Simulation summary

reaction 3/2 [RhCl(CO)2]2(g) + 11/6 Si3H8(g) → Rh3Si4(s) + 3/2 SiCl2(g) + 6 CO(g) + 22/3 H2(g) / ωB97M-V with measured sublimation enthalpies and rev-vdW-DF2's formation energy of the solid (remark: this method missed its lab check) / reaction enthalpy ΔH at T = 298 K -4.70 eV
reaction RhCp(CO)2(g) + 15/2 H2(g) → Rh(s) + 2 CO(g) + 5 CH4(g) / CCSD(T) with measured sublimation enthalpies / reaction enthalpy ΔH at T = 298 K -4.60 eV
reaction Ir(acac)3(g) + 24 H2O(g) → Ir(s) + 15 CO2(g) + 69/2 H2(g), acac: acetylacetonate / ωB97M(2) with measured sublimation enthalpies (remark: the same calculation in ωB97M-V missed its lab check) / reaction enthalpy ΔH at T = 298 K 10.50 eV
reaction Ru(cymene)(chd)(g) + 21 H2(g) → Ru(s) + 16 CH4(g), chd: 1,3-cyclohexadiene, cymene: p-cymene / ωB97M-V with measured sublimation enthalpies (remark: this method missed its lab check) / reaction enthalpy ΔH at T = 298 K -14.91 eV
reaction Ti(CH3)2Cp2(g) + Si2Cl6(g) + 7 H2(g) → TiSi2(s) + 6 C2H4(g) + 6 HCl(g) / ωB97M-V with measured sublimation enthalpies and rev-vdW-DF2's formation energy of the solid (remark: this method missed its lab check) / reaction enthalpy ΔH at T = 298 K 4.87 eV
the reaction 2 Ni(iPr-dad)2(g) + 1/2 Si2Cl6(g) → Ni2Si(s) + 2 iPr-dad(g) + 2 CH3CHCH2(g) + 2 CH2CCH2(g) + 4 HCN(g) + 5/2 H2(g) + 3 HCl(g), iPr-dad: 1,4-diisopropyl-1,4-diazabutadiene / ωB97M(2) with measured sublimation enthalpies and rev-vdW-DF2's formation energy of the solid (remark: the same calculation in ωB97M-V missed its lab check) / reaction enthalpy ΔH at T = 298 K 11.18 eV
reaction of gaseous WCl₆ with 5 SiH₄(g) to give solid WSi₂, 3 SiCl₂(g) and 10 H₂(g) / ωB97M-V with measured sublimation enthalpies and rev-vdW-DF2's formation energy of the solid (remark: this method missed its lab check) / reaction enthalpy ΔH at T = 298 K -2.21 eV
the reaction Co(Me-amd)2(g) + SiH3CH3(g) → CoSi(s) + HMe-amd(g) + CH3NCNCH3(g) + C2H4(g) + 2 H2(g), HMe-amd: N,N'-dimethylacetamidine, Me-amd: N,N'-dimethylacetamidinate / ωB97M-V with measured sublimation enthalpies and rev-vdW-DF2's formation energy of the solid (remark: this method missed its lab check) / reaction enthalpy ΔH at T = 298 K 0.06 eV